Simulation summary

* Ru(0001) (clean surface), MoCl5 adsorbed on a full inhibitor layer of (dimethylamino)trimethylsilane (bound by SiMe3(NMe2) → SiC5H14N* + ½ H2; 1.9 per nm²), less one molecule per cell,, 1.57 nm² surface unit cell: r²SCAN+rVV10 nearest-neighbour distance from the molecule's Cl to surface Ru 2.42 Å, nearest-neighbour distance from the molecule's Mo to surface Ru 2.43 Å, vertical position of the precursor's Mo atom relative to the topmost non-hydrogen atom of the unperturbed layer, positive above -2.4 Å, Bader charge of the adsorbate -1.32 e
* disordered RuO2 layer on Ru(0001), with 3.8 OH per nm² (a model of ruthenium's native oxide), HfCl4 adsorbed on a full inhibitor layer of acetylacetone (enol) (bound by Hacac + OH* → C5H7O2* + H2O; 2.5 per nm²), 1.57 nm² cell: r²SCAN+rVV10 (remark: one patch of a glass that a learned potential made) nearest-neighbour distance from the molecule's Cl to surface Ru 2.40 Å, nearest-neighbour distance from the molecule's Hf to surface O 2.11 Å, vertical position of the precursor's Hf atom relative to the topmost non-hydrogen atom of the unperturbed layer, positive above -2.9 Å, Bader charge of the adsorbate 0.09 e